{"formula": "initially bare Mo(100), then modified (added F: 2.5 per nm²)", "case": "recoil ejection of Mo from the surface, kick along the outward normal to the Mo atom, which has 9 Mo-Mo and 1 Mo-F bonds to the surface and lies 1.70 Å below the highest atom, 0.79 nm² cell at 0 K, one trajectory after a recoil of 7.291 eV", "xc": "r2SCAN molecular dynamics", "ΔE_pot(t = 172.43 fs) [eV]": 6.05, "ΔE_pot(t = 224.73 fs) [eV]": 6.27}
{"formula": "restructured form of amorphous SiO2 with F", "case": "one impact of a neutral 25 eV H atom, θ = 0° from the surface normal, impact parameter b = 0.56 Å (F, depth 1.4 Å) and 0.92 Å (Si, depth 2.3 Å), T_slab = 0 K, depth = 0 at the topmost host atom, negative above", "xc": "r2SCAN molecular dynamics", "remark": "one trajectory, not a mean; a learned potential made the glass", "ΔE_pot(t = 68.4 fs) [eV]": 6.78}
{"formula": "F/W(110) at a coverage of 7.1 atoms/nm²", "case": "recoil ejection of WF from the surface, whole WF group kicked away from the surface along its normal, ligands shared with neighbours included, 10 W-W, 1 W-F and 1 F-W surface bonds, W 1.55 Å below the topmost atom, 0.85 nm² slab cell at 0 K, single trajectory, 11.99 eV recoil", "xc": "r2SCAN molecular dynamics", "ΔE_pot(t = 180.44 fs) [eV]": 9.44, "ΔE_pot(t = 249.09 fs) [eV]": 9.28}
{"formula": "initially bare Cu(111), then modified (added Cl: 9.1 per nm²)", "case": "recoil ejection of Cl from the surface, kick along the outward normal to the Cl atom, which has 3 Cl-Cu bonds to the surface and is outermost, 0.66 nm² cell at 0 K, one trajectory after a recoil of 3.021 eV", "xc": "r2SCAN molecular dynamics", "ΔE_pot(t = 14.62 fs) [eV]": 0.67, "ΔE_pot(t = 28.21 fs) [eV]": 1.30, "ΔE_pot(t = 48.31 fs) [eV]": 1.82, "ΔE_pot(t = 73.52 fs) [eV]": 2.12, "ΔE_pot(t = 100.31 fs) [eV]": 2.29}
{"formula": "rearranged form of fluorinated monoclinic HfO2(-111), with F, then modified (O replaced by 2 F: 0.8 per nm²)", "case": "recoil ejection of HfF3 from the surface, 1.31 nm² cell, 0 K, one simulation of a 9.752 eV kick along the outward normal to the whole HfF3 unit, which is anchored by 3 Hf-F bonds and whose Hf sits 1.07 Å below the top atom", "xc": "r2SCAN molecular dynamics", "remark": "may be off, as the trajectory didn't conserve energy well", "ΔE_pot(t = 20.04 fs) [eV]": 1.16, "ΔE_pot(t = 38.04 fs) [eV]": 2.57, "ΔE_pot(t = 62.04 fs) [eV]": 3.89, "ΔE_pot(t = 86.04 fs) [eV]": 4.60, "ΔE_pot(t = 110.04 fs) [eV]": 5.10, "ΔE_pot(t = 137.04 fs) [eV]": 5.63}
{"formula": "H/Si(111) (initially one H atop each surface Si) with 2.6 × 10¹⁴ cm⁻² of added HF", "case": "recoil ejection of Si2HF3 from the surface, 1.15 nm² cell, 0 K, one simulation of a 15.97 eV kick along the outward normal to the whole Si2HF3 unit, which is anchored by 2 Si-Si bonds and whose Si sits 2.96 Å below the top atom", "xc": "r2SCAN molecular dynamics", "ΔE_pot(t = 10.3 fs) [eV]": 0.67, "ΔE_pot(t = 20.8 fs) [eV]": 1.87, "ΔE_pot(t = 31.3 fs) [eV]": 3.07, "ΔE_pot(t = 41.8 fs) [eV]": 4.27, "ΔE_pot(t = 55.3 fs) [eV]": 5.72, "ΔE_pot(t = 67.3 fs) [eV]": 6.61}
{"formula": "clean Ge(100)-p(2×2) buckled-dimer surface after addition of 6.3 HCl per nm²", "case": "recoil ejection of GeHCl2 from the surface, 1.28 nm² cell, 0 K, one simulation of a 3.146 eV kick along the outward normal to the whole GeHCl2 unit, which is anchored by 1 Ge-Ge bond and whose Ge sits 1.80 Å below the top atom", "xc": "r2SCAN molecular dynamics", "ΔE_pot(t = 27.19 fs) [eV]": 0.46, "ΔE_pot(t = 55.79 fs) [eV]": 1.03, "ΔE_pot(t = 90.99 fs) [eV]": 1.62, "ΔE_pot(t = 139.39 fs) [eV]": 2.27, "ΔE_pot(t = 229.59 fs) [eV]": 2.72}
{"formula": "initially bare β-Si3N4(10-10), then modified (2 N replaced by 3 O: 3.0 per nm²)", "case": "recoil ejection of Si from the surface, kick along the outward normal to the Si atom, which has 2 Si-N and 2 Si-O bonds to the surface and lies 0.88 Å below the highest atom, 1.32 nm² cell at 0 K, one trajectory after a recoil of 21.42 eV", "xc": "r2SCAN molecular dynamics", "ΔE_pot(t = 4.55 fs) [eV]": 3.08, "ΔE_pot(t = 9.68 fs) [eV]": 6.05, "ΔE_pot(t = 14.29 fs) [eV]": 6.95, "ΔE_pot(t = 20.15 fs) [eV]": 8.76, "ΔE_pot(t = 26.53 fs) [eV]": 11.07, "ΔE_pot(t = 32.64 fs) [eV]": 12.89}